First-principles data

Mg2AgAu4In (R-3m, No. 166) by DFT (r2SCAN) → electrons per atom (filled shells, Ag 4d) 9.9, band centre from the Fermi level (filled shells, Ag 4d) -4.80 eV, electrons per atom (filled shells, Au 5d) 9.8, band centre from the Fermi level (filled shells, Au 5d) -4.92 eV, electrons per atom (filled shells, In 5s) 1.4, band centre from the Fermi level (filled shells, In 5s) -6.28 eV
Ag2GaBSe4 (I-4, No. 82) by DFT (r2SCAN) → electrons per atom (filled shells, Se 4p) 4.5, band centre from the valence band top (filled shells, Se 4p) -3.17 eV
PdPtBi2 (P-3m1, No. 164) by DFT (r2SCAN) → electrons per atom (filled shells, Bi 6p) 3.1, band centre from the Fermi level (filled shells, Bi 6p) -3.52 eV
NaCePdSe3 (P2_1/m, No. 11) by r2SCAN+rVV10 → electrons per atom (filled shells, Ce 5d) 2.2, electrons per atom (filled shells, Ce 4f) 1.0, band centre from the Fermi level (filled shells, Ce 4f) -1.07 eV, electrons per atom (filled shells, Pd 4d) 9.1, band centre from the Fermi level (filled shells, Pd 4d) -2.73 eV, electrons per atom (filled shells, Se 4p) 4.5
Ca2RhIrO6 (C2/m, No. 12) by DFT (r2SCAN) → electrons per atom (filled shells, Rh 4d) 7.1, band centre from the Fermi level (filled shells, Rh 4d) -3.13 eV, electrons per atom (filled shells, Ir 5d) 6.6, band centre from the Fermi level (filled shells, Ir 5d) -3.90 eV, electrons per atom (filled shells, O 2p) 5.0, band centre from the Fermi level (filled shells, O 2p) -4.04 eV
Mg2BiN (R-3m) by DFT (r2SCAN) → electrons per atom (filled shells, Bi 6s) 1.9, band centre from the Fermi level (filled shells, Bi 6s) -10.91 eV, electrons per atom (filled shells, Bi 6p) 3.6, band centre from the Fermi level (filled shells, Bi 6p) -2.69 eV, electrons per atom (filled shells, N 2p) 5.0, band centre from the Fermi level (filled shells, N 2p) -2.68 eV
Hg2ReO5(OH) (Cm, No. 8) by r2SCAN+rVV10 → electrons per atom (filled shells, H 1s) 0.3, band centre from the valence band top (filled shells, H 1s) -6.18 eV
Zr2AlSn (P2_1/m, No. 11) by DFT (r2SCAN) → electrons per atom (filled shells, Sn 5p) 2.9, band centre from the Fermi level (filled shells, Sn 5p) -2.96 eV
C7H8BiBr3Te (P2_1/c, No. 14) by r2SCAN+rVV10 → electrons per atom (filled shells, Te 5s) 1.7, band centre from the valence band top (filled shells, Te 5s) -10.44 eV, electrons per atom (filled shells, Te 5p) 3.6, electrons per atom (filled shells, Br 4p) 5.4, band centre from the valence band top (filled shells, Br 4p) -1.72 eV
InSiSe3 (C2/m, No. 12) by r2SCAN+rVV10 → electrons per atom (filled shells, In 5s) 1.1, band centre from the valence band top (filled shells, In 5s) -5.41 eV, electrons per atom (filled shells, In 5p) 1.6, electrons per atom (filled shells, Si 3p) 2.3, electrons per atom (filled shells, Se 4p) 4.4, band centre from the valence band top (filled shells, Se 4p) -3.03 eV
BaCu4F12 (Im-3m, No. 229) by DFT (r2SCAN) → electrons per atom (filled shells, Ba 5p) 5.9, band centre from the Fermi level (filled shells, Ba 5p) -10.18 eV, electrons per atom (filled shells, Cu 3d) 8.9, band centre from the Fermi level (filled shells, Cu 3d) -3.55 eV, electrons per atom (filled shells, F 2p) 5.7, band centre from the Fermi level (filled shells, F 2p) -3.72 eV
La2NiSb (Pnma) by r2SCAN+rVV10 → electrons per atom (filled shells, La 5d) 2.2, band centre from the Fermi level (filled shells, La 5d) -2.07 eV, electrons per atom (filled shells, La 4f) 0.2, band centre from the Fermi level (filled shells, La 4f) -1.63 eV, electrons per atom (filled shells, Ni 3d) 8.8, band centre from the Fermi level (filled shells, Ni 3d) -1.84 eV